Calculated properties

r2SCAN run on SrRhPdSn2 (space group I-4m2) finished: enthalpy of formation = -0.66 eV per atom